Calculated properties

## 4H-carborundum in P63mc, aluminum-on-silicon substitution neighboring a silicon-on-carbon antisite defect (Al_Si–Si_C), in its lowest form at each charge
hybrid DFT (HSE06) results
remark: the pair may not be bound; not checked against measurements
relaxation volume for q = -1, E_F at the VBM: 18.6 Å3
relaxation volume at charge -1, Fermi level at the bottom of the conduction band: 18.2 Å3
sensitivity of the defect formation energy to biaxial tensile strain in the (001) plane, charge state -1, electron chemical potential at the VBM: -484 meV/%
strain sensitivity of the charged-state formation energy at the VBM, q = -1, uniaxial tensile stress along [100], signed per unit tensile strain: -192 meV/%

## HfO2 in Pca21, Mg on Hf's site next to Sc on Hf's site, in its lowest form at each charge
DD-r2SCAN results
remark: not checked against measurements
relaxation volume for q = -1, E_F at the VBM: 2.4 Å3
relaxation volume at charge -1, Fermi level at the bottom of the conduction band: 0.6 Å3
sensitivity of the defect formation energy to biaxial tensile strain in the (001) plane, charge state -1, electron chemical potential at the VBM: 48 meV/%
strain sensitivity of the charged-state formation energy at the VBM, q = -1, uniaxial tensile stress along [100], signed per unit tensile strain: 89 meV/%

## zircon-type ZrSiO4, palladium interstitial defect (Pd_i), in the lowest form on its migration path
hybrid DFT (HSE06) results
remark: a rival form or path lies close; not checked against measurements
Ω_rel at q = 0: 11.0 Å3

## aluminium nitride, sulfur-on-nitrogen substitution neighboring a missing aluminum atom (S_N–v_Al), in its lowest form at each charge
hybrid DFT (HSE06) results
remark: not checked against measurements
Ω_rel at q = 0: 10.8 Å3
strain derivative of the formation energy in charge state 0 under tensile biaxial strain in the (001) plane: -156 meV/%
strain derivative of the defect formation energy for uniaxial stress along [100] (tensile strain positive), charge state 0, minimum over defect orientations: -80 meV/%
maximum ∂E_form/∂ε over orientations, uniaxial tension along [100] with lateral relaxation, charge state 0: -43 meV/%

## gallium(III) arsenide, iridium interstitial defect (Ir_i), in its lowest form at each charge
hybrid DFT (HSE06) results
relaxation volume for q = -1, E_F at the VBM: 17.0 Å3
relaxation volume at charge -1, Fermi level at the bottom of the conduction band: -1.7 Å3
lowest (most negative or least positive) strain derivative of the formation energy among defect orientations, (001) biaxial tension, charge state -1, Fermi level at the valence band maximum: -102 meV/%
biaxial strain coefficient of the defect formation energy ((001) plane, tensile positive), highest value over all orientations, charge state -1, Fermi energy at the valence-band edge: -62 meV/%
strain sensitivity of the defect formation energy under [110] uniaxial tensile stress, signed minimum over orientations (q = -1, Fermi level at VBM): -59 meV/%
strain coefficient of the formation energy (tension positive) for uniaxial loading along [110] with free lateral relaxation, most positive over orientations, charge -1, Fermi level at E_V: -30 meV/%

## ordered Hf0.5Zr0.5O2 in Pc, lanthanum-on-hafnium substitution neighboring an yttrium-on-hafnium substitution (La_Hf–Y_Hf), an ordered alloy, in its lowest form at each charge
hybrid DFT (HSE06) results
remark: not checked against measurements
Ω_rel at q = 0: 20.1 Å3
strain derivative of the formation energy in charge state 0 under tensile biaxial strain in the (001) plane: -332 meV/%
slope of defect formation energy vs. axial tensile strain, uniaxial stress in the [100] direction, q = 0: -127 meV/%

## cubic wolfram in Pm-3n, helium interstitial defect (He_i), most stable site, He next to 4 W
DFT (r2SCAN) results
remark: rough, from a coarse k-mesh
relaxation volume ΔV_rel: 5.2 Å3

## hexagonal tantalum diboride in P6/mmm, V_Ta–C complex, C next to 3 B, host B displaced off the lattice sites
DFT (r2SCAN) results
remark: the real crystal is probably full of vacancies, unlike this ideal one; rough, from a coarse k-mesh
relaxation volume ΔV_rel: 1.6 Å3

## indium(III) phosphide, calcium-on-indium substitution neighboring a missing indium atom (Ca_In–v_In), in the lowest form on its migration path
DFT (r2SCAN) results
remark: the pair may not be bound; a rival form or path lies close; an unsure charge correction; this method missed its lab check
relaxation volume for q = -4, E_F at the VBM: -7.0 Å3
relaxation volume at charge -4, Fermi level at the bottom of the conduction band: -61.8 Å3

## diamond-cubic Ge in Fd-3m, In on Ge's site next to interstitial H, in its lowest form at each charge
DFT (r2SCAN) results
Ω_rel at q = 0: 20.9 Å3
lower bound over defect orientations of the formation energy change per unit tensile biaxial strain in the (001) plane, defect charge 0: -125 meV/%
largest (most positive or least negative) strain derivative of the formation energy among defect orientations, (001) biaxial tension, q = 0: -116 meV/%
strain derivative of the defect formation energy for uniaxial stress along [110] (tensile strain positive), charge state 0, minimum over defect orientations: -67 meV/%
maximum ∂E_form/∂ε over orientations, uniaxial tension along [110] with lateral relaxation, charge state 0: -56 meV/%

## θ-aluminium oxide, beryllium interstitial defect (Be_i), in the lowest form on its migration path
DFT (PBEsol) results
remark: a rival form or path lies close; not checked against measurements
relaxation volume for q = +2, E_F at the VBM: 5.8 Å3
relaxation volume at charge +2, Fermi level at the bottom of the conduction band: 20.2 Å3

## β-gallia, beryllium-on-gallium substitution neighboring a zinc-on-gallium substitution (Be_Ga–Zn_Ga), in its lowest form at each charge
DD-r2SCAN results
remark: the pair may not be bound; not checked against measurements
relaxation volume for q = -2, E_F at the VBM: -2.3 Å3
relaxation volume at charge -2, Fermi level at the bottom of the conduction band: -16.6 Å3
sensitivity of the defect formation energy to biaxial tensile strain in the (001) plane, charge state -2, electron chemical potential at the VBM: 12 meV/%
strain sensitivity of the charged-state formation energy at the VBM, q = -2, uniaxial tensile stress along [100], signed per unit tensile strain: -9 meV/%

## cubic yttrium(III) oxide, iron-on-yttrium substitution (Fe_Y), in its lowest form at each charge
DFT (r2SCAN) results
remark: not checked against measurements
relaxation volume for q = -1, E_F at the VBM: -5.2 Å3
relaxation volume at charge -1, Fermi level at the bottom of the conduction band: -9.6 Å3

## cubic boron nitride, sulfur-on-nitrogen substitution neighboring a silicon-on-boron substitution (S_N–Si_B), in its lowest form at each charge
hybrid DFT (HSE06) results
remark: not checked against measurements
Ω_rel at q = 0: 18.8 Å3
lower bound over defect orientations of the formation energy change per unit tensile biaxial strain in the (001) plane, defect charge 0: -823 meV/%
largest (most positive or least negative) strain derivative of the formation energy among defect orientations, (001) biaxial tension, q = 0: -576 meV/%
strain derivative of the defect formation energy for uniaxial stress along [110] (tensile strain positive), charge state 0, minimum over defect orientations: -502 meV/%
maximum ∂E_form/∂ε over orientations, uniaxial tension along [110] with lateral relaxation, charge state 0: -232 meV/%

## elemental silicon, sulfur–vacancy pair (S_Si–v_Si), in its lowest form at each charge
DFT (r2SCAN) results
relaxation volume for q = +1, E_F at the VBM: -14.2 Å3
relaxation volume at charge +1, Fermi level at the bottom of the conduction band: -17.0 Å3
lowest (most negative or least positive) strain derivative of the formation energy among defect orientations, (001) biaxial tension, charge state +1, Fermi level at the valence band maximum: 62 meV/%
biaxial strain coefficient of the defect formation energy ((001) plane, tensile positive), highest value over all orientations, charge state +1, Fermi energy at the valence-band edge: 202 meV/%
strain sensitivity of the defect formation energy under [110] uniaxial tensile stress, signed minimum over orientations (q = +1, Fermi level at VBM): -18 meV/%
strain coefficient of the formation energy (tension positive) for uniaxial loading along [110] with free lateral relaxation, most positive over orientations, charge +1, Fermi level at E_V: 207 meV/%

## α-quartz silicon dioxide in P3221, aluminum-on-silicon substitution neighboring an aluminum-on-silicon substitution (Al_Si–Al_Si), in its lowest form at each charge
DD-r2SCAN results
remark: not checked against measurements
Ω_rel at q = 0: 23.7 Å3
strain derivative of the formation energy in charge state 0 under tensile biaxial strain in the (001) plane: -147 meV/%
strain derivative of the defect formation energy for uniaxial stress along [100] (tensile strain positive), charge state 0, minimum over defect orientations: -90 meV/%
maximum ∂E_form/∂ε over orientations, uniaxial tension along [100] with lateral relaxation, charge state 0: -16 meV/%